Calculated properties

r2SCAN run on SSe₂Sr₃ [Immm, No. 71] (remark: without LO-TO splitting) finished: highest optical phonon frequency at Γ = 204 1/cm
GFN1-xTB (tight binding) run on zinc-blende Si₀.₅Ge₀.₅, -1% equibiaxial strain in (110) finished: calculated bandgap energy = 0.22 eV; vs expt.: Si0.5Ge0.5 (alloy, amorphous): optical gap = 1.45 eV (film, hydrogenated a-Si,Ge:H, about 50 at.% Ge, glow discharge, Tauc plot)
r²SCAN+D3(BJ)-ATM run on O₆SiSrTe [P6̄c2, No. 188] finished: static relative permittivity = 8.2
LDA run on ordered CdBeS₁.₅Se₀.₅ [Amm2, No. 38], at a pressure of 10 GPa finished: calculated smallest valence-to-conduction band gap at the same k-point = 1.554 eV
r²SCAN+SOC run on SrRhGe3 [I4mm], at 10 GPa finished: average DOS within approximately ±0.2 eV of the Fermi level = 0.311 states/eV per atom
r2SCAN run on CaO₄Te [P2/c, No. 13] finished: formation enthalpy = -1.93 eV/atom
PBEsol run on ordered LiIn₀.₅Ga₀.₅Te₂ [I4̄, No. 82] finished: B_0 = 28 GPa
OFR2 run on Pt₃Se₁₀SnTi [P3m1, No. 156], at a pressure of 1.5 GPa finished: average DOS within approximately ±0.4 eV of the Fermi level = 0.238 states/eV per atom
LDA run on Hg₂S₅SeZn₄ [R3m, No. 160] finished: formation enthalpy = -0.65 eV/atom
PET-MAD-S 1.6 (machine-learned potential) run on C₃Ta₂Ti₂ [R3m, No. 160] finished: formation enthalpy = -0.80 eV/atom
mBEEF run on cubic Laves phase Cr₂Zr finished: average DOS within approximately ±0.4 eV of the Fermi level = 0.832 states/eV per atom
r2SCAN run on Cs₂Mg₂S₄Sr [C2/m, No. 12], -1.6% equibiaxial strain in (001) finished: E_strained − E_unstrained = 3.163 meV per atom, average in-plane stress (σ_xx + σ_yy)/2 (tensile > 0) = -1.086 GPa
LAK run on SZr₂ [P3̄m1, No. 164] finished: average DOS within approximately ±0.2 eV of the Fermi level = 0.323 states/eV per atom, average electron speed at the Fermi level = 4.238 10⁵ m/s
PBEsol run on InLuMg₂Y₂ [P3̄m1, No. 164] finished: elastic stiffness c33 = 122.0 GPa, elastic stiffness c44 = 27.37 GPa, maximum phonon frequency at Γ (simulation cell) = 238.3 1/cm, mixing enthalpy with respect to P3̄m1 Mg₂Y₃In and P3̄m1 Mg₂Lu₃In = -4.677 meV per atom, Poisson's ratio ν_H in the Hill approximation = 0.254, polycrystalline longitudinal elastic wave velocity v_l = 4.093 km s⁻¹
r2SCAN run on Tl2AlH5 [P4/mmm] (remark: without LO-TO splitting) finished: highest optical phonon frequency at Γ = 1487 1/cm
revTPSS run on O₁₂WY₆ [R3̄, No. 148] finished: calculated smallest valence-to-conduction band gap at the same k-point = 3.414 eV
r²SCAN+SOC run on ZrTa2Rh9 [P-3m1] finished: average volume per atom = 14.7 Å³ per atom
r2SCAN run on ordered Ba₀.₅Sr₀.₅CdF₄ [Cm, No. 8] finished: mean Ba–neighbor distance (9 nearest neighbors) = 2.758 angstrom, mean Sr–neighbor distance (9 nearest neighbors) = 2.665 angstrom
LDA run on CuHfIrSc [F4̄3m, No. 216] finished: average DOS within approximately ±0.2 eV of the Fermi level = 0.702 states/eV per atom, average electron speed at the Fermi level = 3.952 10⁵ m/s
r²SCAN+D3(BJ)-ATM run on zinc-blende SeZn [F4̄3m, No. 216], uniaxial [001] strain of +3%, laterally clamped finished: static relative permittivity = 9.7; vs expt.: unstrained SeZn (F-43m): static permittivity = 8.66
r²SCAN+D3(BJ) run on RhSn₂ [I4/mcm, No. 140] (remark: doubtful) finished: average DOS within approximately ±0.4 eV of the Fermi level = 0.371 states/eV per atom
optB88-vdW run on Pt2CoAl3 [P4/mmm] finished: formation enthalpy = -0.84 eV/atom
SevenNet-l3i5 (machine-learned potential) run on Ga₃Mg₂Ru [R3̄m, No. 166], -2% equibiaxial strain in (0001) finished: E_strained − E_unstrained = 5.152 meV per atom, average in-plane stress (σ_xx + σ_yy)/2 (tensile > 0) = -2.510 GPa
r2SCAN run on AgBaGaMg₂ [I4mm, No. 107] finished: average DOS within approximately ±0.2 eV of the Fermi level = 0.680 states/eV per atom, isotropically averaged Drude plasma energy = 3.671 eV, Drude plasma frequency for light polarized in the basal plane = 3.290 eV, intraband plasma frequency ω_p (E ∥ c) = 4.335 eV, mean ρ_0 × λ over crystal directions = 20.32 10⁻¹⁶ Ω m², (ρλ)_ab = 20.31 10⁻¹⁶ Ω m²